## Ir self-diffusion along the Σ5 (001) twist grain boundary in fcc Ir
DFT (r2SCAN) results
remark: this method missed its lab check
formation energy of the Ir vacancy: 1.12 eV